[SevenNet-l3i5 (machine-learned potential)] LaAu2ScO4 (space group C2/m) (remark: without LO-TO splitting): highest optical phonon frequency at Γ = 612 cm⁻¹
[r²SCAN] BiZnV (space group I4/mmm): heat of formation = 0.08 eV atom⁻¹
[HSE] Ni₂Co (space group Cmcm): theoretical bandgap energy = 0.00 eV
[HSE] BiLa₄Mg₄Sb₃O₂ (space group Amm2): D(E) averaged from about 0.4 eV below to about 0.4 eV above EF = 0.370 states/eV per atom
[r²SCAN] ZnRu₃Si₂ (space group P4/mmm), under 6 GPa pressure: volume strain εV = -2.330 %
[r²SCAN] RbKHfCl6 (space group I-4): Hill shear modulus = 5.19 GPa, aggregate Young's modulus Y (VRH) = 13.73 GPa, C11 = 23.62 GPa, C12 = 6.08 GPa, C13 = 9.54 GPa
[MACE-MPA-0 (machine-learned potential)] Sn₂Sc₂Ba₂O (space group I4/mmm): lowest optical phonon frequency at Γ (imaginary shown as negative) = 65.83 cm⁻¹
[r²SCAN+SOC] CuCdAs (space group I4₁md): D(E) averaged from about 0.2 eV below to about 0.2 eV above EF = 0.309 states/eV per atom
[revTPSS] AuCs₅O₂Te (space group P4/mmm), under uniaxial strain of -0.75% in the [001] direction: median ħω of optical transitions = 5.713 eV
[GGA-PBEsol] Al₆Fe₆Cu₃Mn (space group C2), (010) in-plane biaxial strain of +1%: D(E) averaged from about 0.4 eV below to about 0.4 eV above EF = 0.979 states/eV per atom, spin polarization near the Fermi level = 0.26 %, maximum spin magnetic moment on a single atom = 2.006 μ_B, strain energy per atom = 2.480 meV per atom, mean in-plane stress σ∥ (positive = tensile) = 3.492 GPa
[HSE06+D3] Ga₆TeSe₂S₃ (space group P3m1), uniaxially strained by +1.5% along [1-100], zero transverse strain: theoretical direct gap Eg,dir = 0.779 eV, strain energy per atom = 1.749 meV per atom, σ (uniaxial, tension positive) = 1.486 GPa
[LDA] WMoO6, sheet, +1% biaxial strain in its plane (remark: doubtful): ionization potential = 9.07 eV